| formula | symmetry | case | functional | remark | result |
|---|---|---|---|---|---|
| amorphous In-Ga-Zn oxide (In:Ga:Zn = 2:1:2) | - | Ga atom (bonded to 4 O; 4.00 Å from the defect) at interstitial H (charge +1; as a hydroxyl; nearest metals Ga at 2.3 Å, Zn at 2.5 Å, In at 2.5 Å, Ga at 2.6 Å and Zn at 2.9 Å) | LAK on r2SCAN geometries | such values missed their lab check; a learned potential made the glass | quadrupole coupling C_Q of ⁷¹Ga 18.4 MHz |
| clean Mo(110) | - | reaction HfCp(OMe)3 → C8H13HfO3* + H* (by C-H scission; HfCp(OMe)3 = (cyclopentadienyl)trimethoxohafnium), lateral cell area: 1.12 nm² | RPBE//r2SCAN+rVV10 | r2SCAN+rVV10 missed its lab check on barriers | activation barrier (from the adsorbed state) 1.02 eV; transition-state energy (relative to the separated reactants) 0.63 eV |
| bond scission in MoO(OH)* to give MoO* and OH* on a β-Mo2N(001) slab terminated by Mo and N atoms | - | - | harmonic transition-state theory on rev-vdW-DF2 | this method missed its lab check on barriers | log10 of the forward rate constant in s⁻¹ (200 °C) -2.5; log10 of the forward rate constant in s⁻¹ (300 °C) 0.2; log10 of the forward rate constant in s⁻¹ (400 °C) 2.1; log10 of the backward rate constant in s⁻¹ (300 °C, per site at unit coverages) 11.8 |
| surface reaction C2H6_ads → C2H5_ads + H_ads on single-crystal Ir(111) | - | - | optB88-vdW//rev-vdW-DF2 | not checked against measurements | reaction energy (each species adsorbed separately) -0.11 eV |
| 4H-carborundum | - | vacancy–chlorine defect pair (Va_{Si}–Cl_{C}), 4H polytype, charge +2, spin 3/2, on the hexagonal site of Si and the quasi-cubic site of C, about Cs symmetry, nucleus: C with 4 Si at 1.88 to 1.89 Å, 2.91 Å from the atom with the most spin, mean of 4 alike | HSE06 | a state with opposed spins is lower; the ground state is unsure | isotropic ¹³C hyperfine coupling a 6.18 MHz; axial ¹³C hyperfine coupling b (A∥ = a + 2b) 1.64 MHz; net spin on the atom (in its Voronoi cell) 0.044 electrons; net s spin on the atom (in its PAW sphere) 0.003 electrons; net p spin on the atom (in its PAW sphere) 0.025 electrons |
| [TeF6]²⁻ anion in water | - | singlet state, octahedral geometry | ωB97M-V/SMD//B3LYP-D4 with 12 explicit outer waters | - | total intrinsic atomic orbital charge on the outer waters -0.45 e |
| gaseous BiOF | - | name: fluorooxobismuth | ωB97M-V//ωB97X-D3(BJ) | - | ground-state spin multiplicity 1 |
| F⁻-induced Si–O bond scission in the SiO2 model cluster Si(OSiH3)(OH)2-OSiH3 in water | - | 3 extra explicit H2O, [etchant] = 1 M, associative pathway | DLPNO-CCSD(T)/CBS//B3LYP-D4 plus ωB97M-V/SMD solvation | this method missed its lab check | Gibbs energy of the reactant complex relative to the separated reactants (25 °C) 24.8 kJ/mol; Gibbs energy of the first transition state relative to the separated reactants (Si-F forms, 25 °C) 42.5 kJ/mol; Gibbs energy of the intermediate relative to the separated reactants (adduct, 25 °C) 30.1 kJ/mol; Gibbs energy of the second transition state relative to the separated reactants (Si-O breaks, 25 °C) 72.0 kJ/mol; Gibbs energy of the product complex relative to the separated reactants (25 °C) 39.2 kJ/mol |
| bare cubic TaN(100) | - | recoil ejection of N from the surface, 0.77 nm² slab at 0 K, outermost N launched along the outward normal, 5 bonds to substrate Ta | r2SCAN+rVV10 on r2SCAN geometries | not checked against measurements; r2SCAN probably overstates the slab's magnetism | frozen-atom removal energy (to take neutral N far away with every atom frozen) 7.56 eV |
| zinc-blende Ge0.5Si0.5 | - | substitutional lithium impurity at the germanium site (Li_{Ge}), each chemical potential set to the energy per atom of the pure element | HSE06 | not converged with the cell's size; not checked against measurements | formation energy with Fermi level in mid gap 3.11 eV; most stable charge with Fermi level in mid gap -1 e; formation energy with Fermi level at valence band top (charge -1) 3.66 eV |
| interstitial H in amorphous In-Ga-Zn oxide (In:Ga:Zn = 3:1:2) | - | 168-atom sample no. 4 | r2SCAN + transition-state theory | a learned potential made the glass; not checked against measurements | ratio of the proton's diffusivity to the deuteron's (at 100 °C) 1.8; ratio of the proton's diffusivity to the deuteron's (at 200 °C) 1.9; ratio of the proton's diffusivity to the deuteron's (at 300 °C) 1.8; ratio of the proton's diffusivity to the deuteron's (at 400 °C) 1.7 |
| dissociative electron ionisation of an isolated SnFBr molecule into SnF⁺, atomic bromine and 2 outgoing electrons | - | - | PBE0-D3(BJ)//ωB97X-D3(BJ) | not checked against measurements | thermochemical threshold energy at 0 K 10.78 eV |
| diamond cubic elemental silicon | Fd-3m, No. 227 | nitrogen–tin defect pair (N_{i}–Sn_{Si}), charge 0, spin 1/2, about Cs symmetry, nucleus: Si with 4 Si at 2.29 to 2.36 Å, 2.29 Å from the atom with the most spin, mean of 2 alike | r2SCAN on HSE06 geometries | sensitive to the k-mesh; the isotropic part lacks core polarization | isotropic ²⁹Si hyperfine coupling a -14.0 MHz; axial ²⁹Si hyperfine coupling b (A∥ = a + 2b) -1.06 MHz |
| the fcc Cu(111) / fcc Rh(111) junction | - | the lowest in energy of 3 small samples, listed from the bottom up, matched at 13:12 surface cells, strained by up to 1.1%, each crystal's close-packed rows turned from the last one's by 16°, with about 25% of the atoms exchanged at random between the two interfacial planes | RPBE | the same calculation in r2SCAN missed its lab check; the mixing is imposed, and needn't be stable | work of adhesion (between the lower Cu and the upper Rh, including the energy of unmixing) 2.33 J/m² |
| gaseous GaMe2(SH) | - | name: dimethyl(sulfanyl)gallium | B2GP-PLYP-D3(BJ)//ωB97X-D3(BJ) | not checked against measurements | vertical ionization energy 9.51 eV; adiabatic ionization energy 8.89 eV; adiabatic electron affinity 0.15 eV; anion vertical detachment energy 1.09 eV |
| elemental ruthenium | P6_3/mmc, No. 194 | relaxed [0001] tensile loading at a fixed hydrostatic pressure of 4 GPa, with the pressurized crystal as the stress and strain reference | r2SCAN | - | strain enthalpy (at 1% tensile strain) 2.5 meV/atom; strain enthalpy (at 2.5% tensile strain) 15.2 meV/atom; strain enthalpy (at 5% tensile strain) 57.9 meV/atom; strain enthalpy (at 7.5% tensile strain) 123.8 meV/atom |